Simulation summary

When α-Sm is calculated with BEEF-vdW (remark: 4f moments left out), the spin moment per Sm atom is 0.00 Bohr magnetons. In experiments on it, the ordered moment is 0.1 μB (rhombohedral, for Sm).